Simulation summary

Calculations on CHC adlayer on the Ir(111) surface (1.03 nm² cell) with r²SCAN+rVV10//rev-vdW-DF2 yield a mean formation energy per adsorbate at 1.0 per nm², against CH₄(g) and H₂(g) of 2.61 eV, a mean formation energy per adsorbate at 1.9 per nm², against CH₄(g) and H₂(g) of 2.70 eV, a mean formation energy per adsorbate at 2.9 per nm², against CH₄(g) and H₂(g) of 2.76 eV and a mean formation energy per adsorbate at 3.9 per nm², against CH₄(g) and H₂(g) of 2.82 eV.